Simulation summary

Crystal; System; Method; Formed Ga-Sb bond length in the final state (FS) [angstrom]; Formed C-Ga bond length in the final state (FS) [angstrom]
adsorbate-free GaSb(110); "reaction Ga(C2H5)3(g) → Ga(C2H5)2* + C2H5* (dissociative adsorption; Ga(C2H5)2 goes to the Sb atom and C2H5 to the Ga atom) at two bonded surface atoms (bare Ga and bare Sb), lateral cell area of 1.58 nm²"; r²SCAN+rVV10; 2.63; 1.99